H–Si(110) (one Si–H bond per top-layer atom), surface Si atom (bonded to H and 3 Si; level with the surface's top heavy atom; one of 12 alike) by r2SCAN ΔSCF on r2SCAN+rVV10 geometries -> core-level Si 2p3/2 binding energy (from the vacuum level, calibrated to one measured line) 104.13 eV, core-level Si 2p3/2 binding-energy shift (relative to the substrate's own line) 0.24 eV, initial-state part of the Si 2p3/2 shift (relative to the substrate's own line) -0.11 eV, final-state (screening) part of the Si 2p3/2 shift (relative to the substrate's own line) 0.35 eV
dried a-SiO2 with strained, exposed Si atoms and 1.4 free OH groups per nm², surface Si atom (bonded to H and 3 O; 1.4 Å below the adsorbate-free surface's top heavy atom) beside reacted SiHMe3 (split into C3H9Si (on O) and H (on Si)), adsorption density 0.69 nm⁻² by r2SCAN ΔSCF on r2SCAN+rVV10 geometries (remark: its lab check passed, but had no case like this; one small patch, and a learned potential made the glass; the surface is metastable, as it has a lower form; other products may be lower) -> core-level Si 2p3/2 binding energy (from the vacuum level of the adsorbate-free surface, calibrated to one measured line) 108.54 eV, core-level Si 2p3/2 binding-energy shift (relative to the substrate's own line) -0.27 eV, initial-state part of the Si 2p3/2 shift (relative to the substrate's own line) -0.33 eV, final-state (screening) part of the Si 2p3/2 shift (relative to the substrate's own line) 0.06 eV
bare NiSi (010) substrate (Pnma axes, b < a, c), Si atom (bonded to 4 H, and to 2 Ni of the surface) of intact adsorbed SiH4, adsorption density 0.89 nm⁻² by r2SCAN ΔSCF on r2SCAN+rVV10 geometries (remark: its lab check passed, but had no case like this; the thin slab distorts; the surface is metastable, as it has a lower form; at best metastable, as a reacted form is lower) -> core-level Si 2p3/2 binding energy (from the Fermi level, calibrated to one measured line) 100.16 eV, core-level Si 2p3/2 binding-energy shift (relative to the substrate's own line) 0.60 eV, initial-state part of the Si 2p3/2 shift (relative to the substrate's own line) -0.20 eV, final-state (screening) part of the Si 2p3/2 shift (relative to the substrate's own line) 0.80 eV
bare CoSi2(111), ending in a Si-Co-Si trilayer, Si atom (in H7NSi3; bonded to 3 H and N) of reacted trisilylamine (split into H7NSi3 (on Co and Si), H (on Co) and H (on Co and Si)), coverage 0.91 per nm² by RPBE ΔSCF on r2SCAN+rVV10 geometries (remark: its lab check passed, but had no case like this; other products may be lower) -> core-level Si 2p3/2 binding energy (from the Fermi level, calibrated to one measured line) 101.04 eV, core-level Si 2p3/2 binding-energy shift (relative to the substrate's own line) 1.55 eV